First-principles data

According to r2SCAN, the Σ39 (752)[-111] symmetric tilt grain boundary in bcc Mo has a nearest-neighbor Mo-Mo distance (shortest) of 2.42 Å.